clean Ru(0001) surface, reaction Hf(NEtMe)4 → Hf(NEtMe)3* + NEtMe* (Hf(NEtMe)4 = tetrakis(ethylmethylamido)hafnium) at a full inhibitor layer of acetic acid (bound by AcOH → C2H3O2* + ½ H2; 7.6 per nm²), 10 Pa gas pressure, 1.57 nm² cell / transition-state theory on r2SCAN+rVV10 (remark: not checked against measurements; a surface atom is drawn up, over an unknown barrier; from a constrained structure, not a true saddle; its electronic state is in doubt; with estimated vibrations) / log10 of the prefactor of the reaction from the adsorbed state in s⁻¹ at 250 °C 9.7 / log10 k$_{fwd}$ (k$_{fwd}$ in s⁻¹, adsorbed reactant) at 250 °C -49.6
amorphous SiO2 with 4.1 OH per nm², carrying the product of O-H* + Ru(PhEt)(Et-chd) → O-Ru(PhEt)(Et-chd·H)*, reaction Ru(PhEt)(Et-chd·H)* + H2 → RuH(PhEt)(Et-chd·H)* + H* (with that H on an atom that held the fragment), 1.45 nm² cell, gas at 10 Pa / transition-state theory on r2SCAN+rVV10 (remark: not checked against measurements; a lower path may exist; one patch of a glass that a learned potential made; other bonds change too; the precursor's own reaction is doubtful; the saddle may be that of another motion; the slab has a lower form; with estimated vibrations) / log10 of the prefactor of the reaction from the adsorbed state in s⁻¹ at 250 °C 12.2 / log10 k$_{fwd}$ (k$_{fwd}$ in s⁻¹, adsorbed reactant) at 250 °C 4.7
NH$_{2}$/NH-terminated amorphous Si$_{3}$N$_{4}$ (4.3 NH$_{2}$/nm², 4.3 NH/nm²), reaction N-[C6H12BO2]* + MoO2Cl2 → N-MoOCl2(O[C6H12BO2])* at a full inhibitor layer of pinacolborane (bound by HBpin + H* → BC6H12O2* + H2; 1.7 per nm²), 10 Pa gas pressure, 1.16 nm² cell / transition-state theory on r2SCAN+rVV10 (remark: not checked against measurements; its edge-sharing tetrahedra may be unusually reactive; one patch of a glass that a learned potential made; the slab has a lower form; with estimated vibrations) / log10 of the prefactor of the reaction from the adsorbed state in s⁻¹ at 400 °C 13.2 / log10 k$_{fwd}$ (k$_{fwd}$ in s⁻¹, adsorbed reactant) at 400 °C 1.4